Within transition-state theory on rev-vdW-DF2//r2SCAN+rVV10, the reaction O-Y(MeCp)2* + O3 → O-Y(MeCp)(MeCpO3)* (oxidant's insertion; following O-H* + Y(MeCp)3 → O-Y(MeCp)2* + MeCpH; the grafted Y is bonded to one O and one OH of the surface) on α-cristobalite SiO2(101) with 4.9 single silanols per nm² (1.63 nm² cell) (remark: not checked against measurements; one determinant describes ozone poorly) is found to have a log10 of the rate of crossing the barrier in s⁻¹ (from the gas at 1 Torr, per free site, 400 °C) of 4.7.
Within transition-state theory on HSE06-D3(BJ)//r2SCAN+rVV10 with a ωB97M-V cluster correction, the etch step (*N)3Si(NH2) + HF(g) → (*N)3SiF + NH3(g) (HF replacing NH2, with a neighbouring group of the surface as the proton's relay) on a-Si3N4 with 4.3 NH2/nm² and 4.3 NH/nm² (at the silicon atom originally bound to nitrogen at 1.72, 1.75, 1.77 and 1.77 Å, with the 1.72 Å bond being cleaved, 1.16 nm² slab model) (remark: r2SCAN+rVV10 missed its lab check on barriers; its edge-sharing tetrahedra may be unusually reactive; one patch of a glass that a learned potential made; one site of one small amorphous model; the surface is metastable, as it has a lower form; this method's largest rise lies between other states) is found to have a log10 of the rate of crossing the barrier in s⁻¹ (from the gas at 1 Torr, per free site, 250 °C) of -2.9, a log10 of the rate of crossing the barrier in s⁻¹ (from the gas at 1 Torr, per free site, 600 °C) of -1.1, a log10 of the rate constant of crossing the barrier in s⁻¹ (from the adsorbed state, 25 °C) of -10.0, a log10 of the rate constant of crossing the barrier in s⁻¹ (from the adsorbed state, 250 °C) of -0.6 and a log10 of the rate constant of crossing the barrier in s⁻¹ (from the adsorbed state, 600 °C) of 4.4.
The etch step (*Ge)Si(OH)3 + HF(g) → *GeH + SiF(OH)3(g) (HF breaking the last Si-Ge back bond) on Ge(111) with a single hydrogen atom chemisorbed on each first-layer germanium atom (simulation box with 1.25 nm² in-plane area) was studied in transition-state theory on rev-vdW-DF2//r2SCAN+rVV10 (remark: r2SCAN+rVV10 missed its lab check on barriers), where its log10 of the rate of crossing the barrier in s⁻¹ (from the gas at 1 Torr, per free site, 25 °C) equals -13.9, its log10 of the rate of crossing the barrier in s⁻¹ (from the gas at 1 Torr, per free site, 250 °C) equals -7.2, its log10 of the rate of crossing the barrier in s⁻¹ (from the gas at 1 Torr, per free site, 600 °C) equals -3.5, its log10 of the rate constant of crossing the barrier in s⁻¹ (from the adsorbed state, 25 °C) equals -10.9, its log10 of the rate constant of crossing the barrier in s⁻¹ (from the adsorbed state, 250 °C) equals -1.0 and its log10 of the rate constant of crossing the barrier in s⁻¹ (from the adsorbed state, 600 °C) equals 4.2.
The reaction Ga(CH3)3(g) + NH2* → NH(Ga(CH3)2)* + CH4(g) (exchange with a surface group; the two bonds swap partners) at a surface Al atom on otherwise clean AlN(10-10) (a neighbouring N bears H, 1.23 nm² cell) was studied in transition-state theory on r2SCAN+rVV10 (remark: not checked against measurements; other bonds change too; the reference surface relaxed to a lower form; the surface rearranged as it relaxed), where its log10 of the rate of crossing the barrier in s⁻¹ (from the gas at 1 Torr, per free site, 1100 °C) equals 4.1, its log10 of the rate of crossing the barrier in s⁻¹ (from the gas at 1 Torr, per free site, 1350 °C) equals 3.5 and its log10 of the rate of crossing the barrier in s⁻¹ (from the gas at 1 Torr, per free site, 1600 °C) equals 3.0.
Within transition-state theory on r2SCAN+rVV10, the etch step Cl2(g) → Cl (on the site's neighbour Si) + Cl (on the site's own Si), with the surface's Si-Si parted (the first reaction of Cl2 near the Si-Si back bond of (*O)(*Si)(*SiCl)SiCl; O inserted in one of its back bonds) on (2×1) Si(100) with one chlorine atom chemisorbed on each atom of the surface dimers (simulation box with 1.18 nm² in-plane area) (remark: this method missed its lab check on barriers; another bond may react more easily) is found to have a log10 of the rate of crossing the barrier in s⁻¹ (from the gas at 1 Torr, per free site, 25 °C) of -4.4, a log10 of the rate of crossing the barrier in s⁻¹ (from the gas at 1 Torr, per free site, 250 °C) of -1.4, a log10 of the rate of crossing the barrier in s⁻¹ (from the gas at 1 Torr, per free site, 600 °C) of 0.3, a log10 of the rate constant of crossing the barrier in s⁻¹ (from the adsorbed state, 25 °C) of 2.2 and a log10 of the rate constant of crossing the barrier in s⁻¹ (from the adsorbed state, 250 °C) of 6.3.
Within transition-state theory on RPBE//r2SCAN+rVV10, the reaction CH4(g) + H* → CH3* + H2(g) (exchange with a surface group; the two bonds swap partners) at a surface Si atom on H-covered 4H-SiC(11-20) (1.07 nm² cell) (remark: not checked against measurements) is found to have a log10 of the rate of crossing the barrier in s⁻¹ (from the gas at 1 Torr, per free site, 1100 °C) of -9.8, a log10 of the rate of crossing the barrier in s⁻¹ (from the gas at 1 Torr, per free site, 1350 °C) of -7.6 and a log10 of the rate of crossing the barrier in s⁻¹ (from the gas at 1 Torr, per free site, 1600 °C) of -5.9.
Within transition-state theory on HSE06-D3(BJ)//r2SCAN+rVV10, the ligand transfer F* + CCl4 → Cl* + CFCl3, which hands Cl to a top Hf atom (originally bonded to 5 F and 3 O) on fluorinated monoclinic HfO2(-111) surface at a F coverage of 18.3 nm⁻² (periodic surface cell, 1.31 nm² in area) (remark: r2SCAN+rVV10 missed its lab check on barriers; a lower path may exist; the products lie above the transition state; the starting site has a lower form; the surface is metastable, as it has a lower form) is found to have a log10 of the rate of crossing the barrier in s⁻¹ (from the gas at 1 Torr, per free site, 150 °C) of -7.0, a log10 of the rate of crossing the barrier in s⁻¹ (from the gas at 1 Torr, per free site, 250 °C) of -5.4, a log10 of the rate of crossing the barrier in s⁻¹ (from the gas at 1 Torr, per free site, 350 °C) of -4.2, a log10 of the rate constant of crossing the barrier in s⁻¹ (from the adsorbed state, 150 °C) of -1.8, a log10 of the rate constant of crossing the barrier in s⁻¹ (from the adsorbed state, 250 °C) of 0.9 and a log10 of the rate constant of crossing the barrier in s⁻¹ (from the adsorbed state, 350 °C) of 2.7.
Within transition-state theory on r2SCAN+rVV10, the reaction GaCl3(g) + H* → GaCl2* + HCl(g) (exchange with a surface group; the molecule's Cl atom bonds to the surface group's H atom, and the rest of the molecule stays on the surface) at a surface P atom on H-passivated InP(001) with a 2×2 reconstruction (one H atom per surface dimer, 1.39 nm² supercell) (remark: not checked against measurements; the products lie above the transition state; the saddle may be that of another motion) is found to have a log10 of the rate of crossing the barrier in s⁻¹ (from the gas at 1 Torr, per free site, 550 °C) of 1.8, a log10 of the rate of crossing the barrier in s⁻¹ (from the gas at 1 Torr, per free site, 700 °C) of 2.0, a log10 of the rate constant of crossing the barrier in s⁻¹ (from the adsorbed state, 400 °C) of -0.7, a log10 of the rate constant of crossing the barrier in s⁻¹ (from the adsorbed state, 550 °C) of 1.9 and a log10 of the rate constant of crossing the barrier in s⁻¹ (from the adsorbed state, 700 °C) of 3.7.